Ba2TlNbO6 [R-3] | PBEsol (remark: doubtful) | harmonic average of the effective mass of holes over crystal directions: 0.775 m_0
zinc-blende BeS, ε<sub>biax</sub> = -0.75% in the (111) plane | HSE06 | calculated lowest direct bandgap: 6.726 eV | harmonic average of the effective mass of holes over crystal directions: 0.447 m_0 | ΔE vs. the undeformed cell: 1.244 meV per atom | mean in-plane stress σ<sub>∥</sub> (positive = tensile): -1.856 GPa
LiPbBr<sub>3</sub> [Pm-3m, #221] | LDA | harmonic average of the effective mass of holes over crystal directions: 0.122 m_0
PbGe<sub>8</sub>C<sub>7</sub> [P3m1, #156] | LDA | density of electronic states g(E) within roughly 0.4 eV on either side of the Fermi level: 0.215 states/eV per atom